Calculated properties

| compound | case | method | remark | result |
|---|---|---|---|---|
| amorphous Ga-Zn oxide (Ga:Zn = 1:1) | Zn atom (bonded to 4 O; 3.42 Å from the defect) at an O vacancy holding two H (charge 0; as two H on metals; the missing O was bonded to 1 Ga and 2 Zn; nearest metals Ga at 1.8 Å, Zn at 2.0 Å, Zn at 2.1 Å, Zn at 2.8 Å and Zn at 3.7 Å) | r²SCAN | such values missed their lab check; a learned potential made the glass | quadrupole coupling C_Q of ⁶⁷Zn -12.2 MHz; field-gradient asymmetry η 0.48 |
| non-crystalline In-Zn oxide of metal composition In:Zn = 1:2 | Zn atom (bonded to 4 O; 3.89 Å from the defect) at interstitial H (charge -1; as H on metal; nearest metals Zn at 1.8 Å, In at 1.9 Å, In at 2.3 Å, Zn at 2.8 Å and Zn at 3.2 Å) | LAK on r2SCAN geometries | such values missed their lab check; a learned potential made the glass; usually not the lowest form at this charge; includes a lasting rearrangement of the glass | quadrupole coupling C_Q of ⁶⁷Zn 28.4 MHz |
| amorphous Ga-Zn oxide (Ga:Zn = 1:5) | Zn atom (bonded to 4 O at 1.96 to 2.04 Å), defect-free, quenched sample 7 | r2SCAN with semicore states | such values missed their lab check; a learned potential made the glass | quadrupole coupling C_Q of ⁶⁷Zn 17.3 MHz |
| amorphous In-Ga-Zn oxide (In:Ga:Zn = 1:3:6) | Zn atom (bonded to 4 O; 3.28 Å from the defect) at an O vacancy with one H 4.0 Å away (charge -1; as H on metal; the missing O was bonded to 2 Ga and 2 Zn; the metals nearest to the vacant site are Ga at 1.3 Å, Zn at 1.8 Å, Zn at 2.0 Å, Zn at 3.1 Å and Ga at 3.6 Å) | HSE06 on r2SCAN geometries | such values missed their lab check; a learned potential made the glass; metals trap two of the electrons, and in HSE06 such forms are almost never as stable as charge +1; includes a lasting rearrangement of the glass | quadrupole coupling C_Q of ⁶⁷Zn 10.7 MHz |
| non-crystalline Ga-Zn oxide of metal composition Ga:Zn = 2:1 | Zn atom (bonded to 4 O; 2.57 Å from the defect) at interstitial H (charge -1; as a hydroxyl; nearest metals Ga at 2.4 Å, Zn at 2.6 Å, Zn at 2.7 Å, Zn at 3.1 Å and Ga at 3.2 Å) | HSE06 on r2SCAN geometries | such values missed their lab check; a learned potential made the glass; metals trap two of the electrons | quadrupole coupling C_Q of ⁶⁷Zn 19.2 MHz |
| amorphous mixed oxide of indium, gallium and zinc in the atomic proportions 2:1:3 | Zn atom (bonded to 5 O; to 4 O without the defect; 2.56 Å from the defect) at interstitial H (charge -1; as a hydroxyl; nearest metals Zn at 2.3 Å, Zn at 2.4 Å, Zn at 2.5 Å, Zn at 2.6 Å and In at 2.8 Å) | LAK on r2SCAN geometries | such values missed their lab check; a learned potential made the glass; metals trap two of the electrons, and in HSE06 such forms are almost never as stable as charge +1; includes a lasting rearrangement of the glass | quadrupole coupling C_Q of ⁶⁷Zn -25.6 MHz |
| non-crystalline In-Zn oxide of metal composition In:Zn = 2:1 | Zn atom (bonded to 4 O at 1.94 to 2.03 Å), quenched structure 8, no defects | r2SCAN with semicore states | such values missed their lab check; a learned potential made the glass | quadrupole coupling C_Q of ⁶⁷Zn -22.3 MHz |
| non-crystalline Ga-Zn oxide of metal composition Ga:Zn = 1:2 | Zn atom (bonded to 4 O; 3.97 Å from the defect) at an O vacancy (charge 0; the missing O was bonded to 1 Ga and 2 Zn; nearest metals Zn at 1.3 Å, Ga at 1.6 Å, Zn at 1.7 Å, Zn at 3.4 Å and Ga at 3.5 Å) | HSE06 on r2SCAN geometries | such values missed their lab check; a learned potential made the glass | quadrupole coupling C_Q of ⁶⁷Zn 15.4 MHz |